Computed values

Compound  Symmetry  Case  Theory  Remark  Surface energy γ [J m-2]
In₃Li₃SiTe₄Se₄  P-4  (110) facet  r2SCAN+rVV10  -  0.48
Sn₂KRb  I4₁/acd  (111) facet  r2SCAN+rVV10  perhaps lowered by a distortion  0.36
Ir₂Ru₃V  Cmcm  (010) facet  DFT-r2SCAN  -  2.99
W₂Cu₃K₃S₇  P2₁  (100) facet  DFT-r2SCAN  -  0.04